Simulation summary

Ga2O3 in the amorphous phase, Ga atom (bonded to 4 O; 3.84 Å from the defect) at interstitial H (charge -1; as a hydroxyl; nearest metals Ga at 2.4 Å, Ga at 2.4 Å, Ga at 2.8 Å, Ga at 3.0 Å and Ga at 3.3 Å) by HSE06 on r2SCAN geometries (remark: such values missed their lab check; a learned potential made the glass; metals trap two of the electrons, and in HSE06 such forms are almost never as stable as charge +1; includes a lasting rearrangement of the glass) => quadrupole coupling C_Q of ⁷¹Ga 21.6 MHz